HSE06 gives a (110)-oriented Ta2Co2AlSb surface in #122 (film thickness 4.1 Å) (remark: doubtful: it includes the strain energy of another functional's geometry) an E_surf of 2.40 J m-2.
r²SCAN+D3(BJ)-ATM gives Mg4Zn3 in #176 an average DOS within approximately ±0.4 eV of the Fermi level of 0.280 states/eV per atom.
r²SCAN+D3(BJ) predicts that a sheet of VSn2Se6 in R-3 (2 layers) has an average distance from each atom to its closest neighbor of 2.533 Å, a height difference Δz between the highest and lowest atoms of 8.954 Å and an average interlayer spacing of 5.951 Å.
HSE06 predicts that a (100)-oriented TiTa surface in #129 (film thickness 4.9 Å) (remark: doubtful: it includes the strain energy of another functional's geometry) has an E_surf of 2.04 J m-2.
M06-HF predicts that BaPb3S4 in #123 has a computed energy band gap of 6.31 eV.
LDA predicts that TiSn3S5Se3 in #6 has a computed electronic gap between occupied and empty levels of 0.000 eV.
r2SCAN predicts that Li_{Ni} in CdNiC2O6 in #148 (1 out of 7) has a unit cell dimension a of 4.754 Å, a c of 15.51 Å, a mean dopant–neighbour distance over the 6 closest atoms of 2.129 Å and a relative change in volume per atom of -0.135 %.
PBEsol gives a (101)-oriented Sr2La4Sn3O2 surface in #139 (film thickness 4.8 Å) an E_surf of 0.72 J m-2.
HSE06+D3 predicts that a nanosheet of BSe (boron monoselenide) in #164 (3-layer) has a cleavage energy of 0.22 J m-2.
BEEF-vdW gives Ti_{Co} in C15 NbCo2 in #227 (1 out of 16) a substitution energy E_sub of -0.40 eV.
HSE06 predicts that neutral V_{In} in YSc2InN in #123 (30-atom supercell, referenced to the pure elements) (remark: doubtful: it includes the strain energy of another functional's geometry) has an energy of formation of 4.12 eV.
vdW-DF2 gives Pd_{Cu} (site 2 of 2) in La2Cu3Ga in #69 (8.33% Pd substitution) an average DOS within approximately ±0.4 eV of the Fermi level of 0.820 states/eV per atom.